compound; space group; case; functional; remark; result
amorphous In-Ga oxide (In:Ga = 1:2); -; "Ga atom (neighbours O at 1.83, 1.88 and 1.91 Å; H at 1.52 Å; nearest metal Ga at 3.09 Å; 1.52 Å from the defect) at interstitial H (charge -1; as H on metal; nearest metals Ga at 1.5 Å, Ga at 2.8 Å, Ga at 3.0 Å, Ga at 3.3 Å and In at 3.4 Å)"; r2SCAN meta-GGA; "such values missed their lab check; a learned potential made the glass; usually not the lowest form at this charge"; "⁷¹Ga quadrupolar coupling constant C_Q -35.4 MHz; asymmetry parameter η of the electric field gradient tensor 0.55"
H-passivated Ge(100)-(2×1), one H per dimer atom, with 0.8 O per nm² adsorbed; -; reaction O(g) → O(surface), 1.28 nm² cell; r²SCAN+rVV10; this method missed its lab check on metals; mean ΔE_rxn from zero up to this coverage -5.33 eV
fluorinated alpha-Al2O3 (0001) bearing 5.1 on-top F/nm² and 5.1 bridge-bonded F/nm²; -; recoil ejection of F from the surface, kick along the outward normal to the F atom, which has 3 F-Al bonds to the surface and lies 2.33 Å below the highest atom, 1.37 nm² cell at 0 K; PBEsol on r²SCAN geometries; not checked against measurements; unrelaxed removal energy of neutral F (all atoms fixed) 7.97 eV
reaction Si2Cl6* → 2 SiCl3* on Si-terminated tetragonal MoSi2(112) precovered with 2.4 (CH3)3CN per nm²; -; 1.65 nm² cell; r²SCAN+rVV10//rev-vdW-DF2; "the same calculation in rev-vdW-DF2 missed its lab check on clean surfaces' barriers; the clean surface's value is doubtful; only an estimate, as no saddle converged; the clean surface's cell may differ in width; it binds differently on the clean surface"; ΔE_TS relative to the clean surface (gas-phase reference for both) 1.35 eV
Ir4Si5 deposition via 4 IrF6(g) + 10 SiH4(g) → Ir4Si5(s) + 5 SiF4(g) + 18 H2(g) + 4 HF(g); -; -; RPBE//rev-vdW-DF2; this method missed its lab check, putting depositions too far uphill; "reaction energy (electronic) -52.86 eV; Δ_rG at 200 °C, p_i = 1 bar for every gas -59.78 eV; Δ_rG at 300 °C, p_i = 1 bar for every gas -61.16 eV; Δ_rG at 400 °C, p_i = 1 bar for every gas -62.58 eV"
bixbyite indium sesquioxide; Ia-3; complex formed by a Zr substitutional on In and a Mg substitutional on In (Zr_In–Mg_In), charge +1, spin 1/2, on the In site with 6 O at a mean 2.18 Å and the In site with 6 O at a mean 2.19 Å, about C1 symmetry, nucleus: In with 6 O at 2.12 to 2.29 Å, 2.29 Å from the atom with the most spin; DD-PBE0 on HSE06 geometries; the isotropic part lacks core polarization; "¹¹⁵In isotropic hyperfine constant -49.1 MHz; axial hyperfine parameter b for indium-115 (with A∥ = a + 2b) -2.22 MHz"
strontium interstitial in amorphous La2O3; -; charge +2, mean over cells; r2SCAN meta-GGA; "not checked against measurements; a learned potential made the glass; a saddle is unconfirmed; the glass settles at the lowest site, which raises the barrier"; effective migration barrier over 10 Å, measured from the lowest site 6.59 eV
low-cristobalite SiO2(101) carrying 4.9 single (Q³) SiOH groups per 100 Å²; -; "reaction O-AlCl2* + N2H4 → O-AlCl(NHNH2)* + HCl (co-reactant's ligand exchange; following O-H* + AlCl3 → O-AlCl2* + HCl; the grafted Al is bonded to one O and one OH of the surface), 1.63 nm² cell"; rev-vdW-DF2//r²SCAN+rVV10; not checked against measurements; "reaction energy from separated reactants to separated products 0.55 eV; energy of the separated products relative to the separated reactants for the best site identified 0.47 eV"
monoclinic hafnium dioxide; P21/c; oxygen–hafnium divacancy (v_O–v_Hf), on the O site with 3 Hf neighbours at a mean 2.08 Å, net spin 0 μB at charge -2 and 1 μB at charge -3, in a metastable form at charge -2; HISS; "the host also self-traps holes; such values missed their lab check"; vertical emission energy for radiative hole capture at charge state -3 4.30 eV
lone Ni ad-atom directly on ZrN(100), with no layer in between; -; -; RPBE; "the same calculation in r2SCAN+rVV10 missed its lab check on barriers; the program warned about an electronic state"; hopping diffusion barrier E_hop along the lowest-barrier direction 0.503 eV
CHC(C)NH on the Co/Si-terminated (110) surface of CoSi2; -; -; rev-vdW-DF2; -; "sum of net atomic Bader charges over the adsorbate -2.88 e; work function change upon adsorption at one adsorbate per 1.21 nm² -0.34 eV; largest harmonic frequency of the adsorbed species 3344 cm-1"
uncovered (10-10) surface of hexagonal wurtzite-type ZnO; -; ordered monolayer of the phosphonic acid C12H24F3O3P (R-PO(OH)2 → RPO3H* + H*, R = 12,12,12-trifluorododecyl, H* on a surface anion), 3.98 molecules per nm², 2 per cell; optB88-vdW on rev-vdW-DF2 geometries; "not checked against measurements; protons moved, so the layer isn't quite the equation's product"; ΔE_rxn per molecule (vs uncoated surface + gas, negative if favourable) -4.39 eV